Computed values

Calculations on the vapor-phase conversion of InF3 to In((CH3)3CNH)F2 by protonolysis with (CH3)3CNH2 (byproduct HF) with ωB97X-D3(BJ) yield a In-N distance (new bond in the first product) of 1.99 Å, a In-N Mayer bond order (new bond in the first product) of 1.10, a Hirshfeld charge on the In in the first product of 0.81 e, a H-F distance (new bond in the second product) of 0.93 Å and a H-F Mayer bond order (new bond in the second product) of 0.97.